Simulation summary

Formula; System; Functional; Remark; Result
amorphous InGaZnO4 of low density (5.24 g/cm³); "In atom (bonded to 6 O; to 5 O without the defect; 3.79 Å from the defect) at an O vacancy holding two H (charge 0; as two H on metals; the missing O was bonded to 2 Ga and 1 Zn; nearest metals Ga at 1.9 Å, Zn at 2.1 Å, Ga at 2.2 Å, In at 3.4 Å and Ga at 3.7 Å)"; HSE06 on r2SCAN geometries; "such values missed their lab check, which had only other elements; a learned potential made the glass"; quadrupole coupling constant C_Q of ¹¹⁵In 229 MHz
amorphous indium gallium zinc oxide with an atomic ratio of In:Ga:Zn = 4:2:3; "In atom (bonded to 6 O; 3.56 Å from the defect) at interstitial H (charge -1; as H on metal; nearest metals In at 1.8 Å, Zn at 1.8 Å, Ga at 2.8 Å, In at 2.9 Å and Zn at 3.0 Å)"; DFT-r2SCAN; "such values missed their lab check, which had only other elements; a learned potential made the glass; usually not the lowest form at this charge"; "quadrupole coupling constant C_Q of ¹¹⁵In -165 MHz; asymmetry η_Q of the quadrupole coupling tensor 0.34"
a-InGaO (In:Ga = 2:1); "In atom (bonded to 4 O; to 5 O without the defect; 3.42 Å from the defect) at interstitial H (charge +1; as a hydroxyl; nearest metals Ga at 2.3 Å, Ga at 2.5 Å, In at 2.7 Å, In at 3.1 Å and In at 3.3 Å)"; HSE06 on r2SCAN geometries; "such values missed their lab check, which had only other elements; a learned potential made the glass; includes a lasting rearrangement of the glass"; quadrupole coupling constant C_Q of ¹¹⁵In 311 MHz
amorphous In-Ga-Zn oxide (In:Ga:Zn = 4:1:1); "In atom (bonded to 5 O; 3.89 Å from the defect) at an O vacancy holding one H (charge +1; as H on metal; the missing O was bonded to 3 In and 1 Zn; nearest metals Zn at 1.9 Å, In at 2.1 Å, In at 2.2 Å, In at 2.4 Å and In at 3.6 Å)"; DFT-r2SCAN; "such values missed their lab check, which had only other elements; a learned potential made the glass"; "quadrupole coupling constant C_Q of ¹¹⁵In -168 MHz; asymmetry η_Q of the quadrupole coupling tensor 0.66"
amorphous indium gallium zinc oxide with an atomic ratio of In:Ga:Zn = 3:2:1; "In atom (with a share of the trapped electrons; neighbours O at 2.11, 2.15 and 2.20 Å; nearest metal In at 2.80 Å; 2.22 Å from the defect) at an O vacancy holding one H (charge -1; as H on metal; the missing O was bonded to 2 In and 2 Ga; nearest metals Ga at 2.0 Å, In at 2.1 Å, In at 2.2 Å, Ga at 2.2 Å and In at 3.5 Å)"; LAK on r2SCAN geometries; "such values missed their lab check, which had only other elements; a learned potential made the glass; metals trap two of the electrons, and in HSE06 such forms are almost never as stable as charge +1"; "quadrupole coupling constant C_Q of ¹¹⁵In -387 MHz; asymmetry η_Q of the quadrupole coupling tensor 0.07"
amorphous indium gallium zinc oxide with an atomic ratio of In:Ga:Zn = 5:1:3; "In atom (bonded to 6 O; to 5 O without the defect; 3.86 Å from the defect) at an O vacancy holding one H (charge +1; as H on metal; the missing O was bonded to 1 Ga and 2 Zn; nearest metals Ga at 1.9 Å, Zn at 2.0 Å, Zn at 2.3 Å, In at 3.0 Å and Ga at 3.4 Å)"; DFT-r2SCAN; "such values missed their lab check, which had only other elements; a learned potential made the glass; the sign means little, as η is near 1"; "quadrupole coupling constant C_Q of ¹¹⁵In -190 MHz; asymmetry η_Q of the quadrupole coupling tensor 0.96"
amorphous indium gallium zinc oxide with an atomic ratio of In:Ga:Zn = 1:4:1; "In atom (with a share of the trapped electrons; neighbours O at 2.13, 2.24 and 2.24 Å; nearest metal In at 2.82 Å; 2.6 Å from the defect) at interstitial H (charge -1; as a hydroxyl; nearest metals Ga at 2.4 Å, Ga at 2.5 Å, In at 2.6 Å, Ga at 2.7 Å and In at 2.9 Å)"; HSE06 on r2SCAN geometries; "such values missed their lab check, which had only other elements; a learned potential made the glass; metals trap two of the electrons, and in HSE06 such forms are almost never as stable as charge +1; includes a lasting rearrangement of the glass"; "quadrupole coupling constant C_Q of ¹¹⁵In -371 MHz; asymmetry η_Q of the quadrupole coupling tensor 0.36"
a-InZnO (In:Zn = 2:1); "In atom (bonded to 5 O and 1 H; to 5 O without the defect; 2.09 Å from the defect) at interstitial H (charge -1; as H on metal; nearest metals In at 1.9 Å, In at 2.1 Å, In at 3.6 Å, In at 3.7 Å and In at 3.8 Å)"; LAK on r2SCAN geometries; "such values missed their lab check, which had only other elements; a learned potential made the glass; usually not the lowest form at this charge"; quadrupole coupling constant C_Q of ¹¹⁵In -134 MHz
amorphous indium gallium zinc oxide with an atomic ratio of In:Ga:Zn = 3:1:2; In atom (bonded to 6 O at 2.07 to 2.25 Å), sample 5, generated by quenching, no defect introduced; DFT-r2SCAN; "such values missed their lab check, which had only other elements; a learned potential made the glass"; "quadrupole coupling constant C_Q of ¹¹⁵In -203 MHz; asymmetry η_Q of the quadrupole coupling tensor 0.19"
amorphous indium gallium zinc oxide with an atomic ratio of In:Ga:Zn = 1:3:2; "In atom (bonded to 5 O; 3.14 Å from the defect) at interstitial H (charge -1; as a hydroxyl; nearest metals Ga at 2.4 Å, Zn at 2.7 Å, Ga at 2.9 Å, In at 3.1 Å and In at 3.2 Å)"; DFT-r2SCAN; "such values missed their lab check, which had only other elements; a learned potential made the glass; metals trap two of the electrons, and in HSE06 such forms are almost never as stable as charge +1; includes a lasting rearrangement of the glass"; "quadrupole coupling constant C_Q of ¹¹⁵In -284 MHz; asymmetry η_Q of the quadrupole coupling tensor 0.76"
amorphous In-Ga-Zn oxide (In:Ga:Zn = 1:3:6); "In atom (bonded to 5 O; 3.12 Å from the defect) at an O vacancy holding two H (charge 0; as two H on metals; the missing O was bonded to 1 In, 1 Ga and 1 Zn; nearest metals Ga at 2.2 Å, Zn at 2.2 Å, In at 2.3 Å, Zn at 3.3 Å and Zn at 3.5 Å)"; HSE06 on r2SCAN geometries; "such values missed their lab check, which had only other elements; a learned potential made the glass"; quadrupole coupling constant C_Q of ¹¹⁵In 290 MHz
amorphous indium gallium zinc oxide with an atomic ratio of In:Ga:Zn = 10:1:1; In atom (bonded to 6 O at 2.10 to 2.28 Å), sample 2, generated by quenching, no defect introduced; r2SCAN with semicore states; "such values missed their lab check, which had only other elements; a learned potential made the glass"; quadrupole coupling constant C_Q of ¹¹⁵In 85 MHz
a-InZnO (In:Zn = 1:2); "In atom (bonded to 6 O; 3.83 Å from the defect) at an O vacancy (charge +2; the missing O was bonded to 3 In and 2 Zn; nearest metals Zn at 2.2 Å, In at 2.4 Å, In at 2.4 Å, Zn at 2.4 Å and In at 2.6 Å)"; DFT-r2SCAN; "such values missed their lab check, which had only other elements; a learned potential made the glass"; "quadrupole coupling constant C_Q of ¹¹⁵In 66 MHz; asymmetry η_Q of the quadrupole coupling tensor 0.26"
amorphous In-Ga-Zn oxide (In:Ga:Zn = 1:2:1); "In atom (bonded to 5 O; 3.49 Å from the defect) at an O vacancy holding one H (charge -1; as H on metal; the missing O was bonded to 1 In, 2 Ga and 1 Zn; nearest metals Zn at 1.8 Å, In at 2.2 Å, Ga at 2.4 Å, Ga at 3.1 Å and Zn at 3.4 Å)"; DFT-r2SCAN; "such values missed their lab check, which had only other elements; a learned potential made the glass; it may ionize in a larger cell; metals trap two of the electrons, and in HSE06 such forms are almost never as stable as charge +1"; "quadrupole coupling constant C_Q of ¹¹⁵In -272 MHz; asymmetry η_Q of the quadrupole coupling tensor 0.38"
a-InZnO (In:Zn = 1:3); "In atom (bonded to 5 O; to 6 O without the defect; 2.91 Å from the defect) at interstitial H (charge +1; as a hydroxyl; nearest metals Zn at 2.3 Å, In at 2.5 Å, Zn at 2.7 Å, Zn at 2.7 Å and Zn at 2.8 Å)"; HSE06 on r2SCAN geometries; "such values missed their lab check, which had only other elements; a learned potential made the glass; includes a lasting rearrangement of the glass"; quadrupole coupling constant C_Q of ¹¹⁵In 298 MHz
a-InGaO (In:Ga = 3:1); In atom (bonded to 6 O at 2.14 to 2.28 Å), sample 3, generated by quenching, no defect introduced; DFT-r2SCAN; "such values missed their lab check, which had only other elements; a learned potential made the glass"; "quadrupole coupling constant C_Q of ¹¹⁵In 204 MHz; asymmetry η_Q of the quadrupole coupling tensor 0.23"